Calculated properties

ordered SnS0.25Se0.5Te0.25 in No. 25 / LDA / volume: 26.8 Å³/atom
Cd4S5Sr in No. 166 / PBEsol / volume: 21.0 Å³/atom
ordered Rb0.5Li0.5SrCl3 in No. 123, at 3 GPa / PET-MAD-S 1.6 (machine-learned potential) / volume: 32.2 Å³/atom
ordered RuGe0.25Si0.75 in No. 146, biaxial ε_∥ = +0.5%, (0001) plane / PBEsol / volume: 13.3 Å³/atom
ordered Ge0.1Si0.9 in No. 160, biaxial ε_∥ = +3%, (0001) plane / Tersoff (force field) / volume: 21.2 Å³/atom
ordered K0.5Rb0.5H in No. 123 / PET-OMat-S (machine-learned potential) / volume: 21.9 Å³/atom
C5Ge3Si7Sn in No. 6 / LDA / volume: 13.6 Å³/atom
As2B4PSb in No. 111 / GFN1-xTB (tight binding) / volume: 13.6 Å³/atom